r²SCAN+rVV10 predicts that the short-circuited Ir/o-Hf0.5Zr0.5O2/Ir heterostructure (polar Pca2_1 phase, all layers (111)-oriented) (6 cation planes thick, ordered alloy, fcc Ir strained to fit the film, abrupt single-domain model, polarization counted from cubic fluorite, polarized from bottom to top, with one O vacancy just under cation plane 2 from the bottom (by its place in the cubic fluorite), on a site that is threefold in the bulk, one per 45 Å², neutral cell) (remark: not checked against measurements; the defect may be spread over several sites) has a distance from the removed atom's site to the nearest zirconium after ionic relaxation of 2.35 Å, a distance from the removed atom's site to the nearest oxygen after ionic relaxation of 1.66 Å and a distance from the removed atom's site to the nearest hafnium after ionic relaxation of 2.20 Å.